{"formula": "MoTaS2Se2", "sg": "P3m1, #156", "case": "P incorporated on the Se sublattice (site 1 of 4), 1/12 substitution", "xc": "TASK", "D(E) averaged from about 0.4 eV below to about 0.4 eV above EF [states/eV per atom]": 0.422}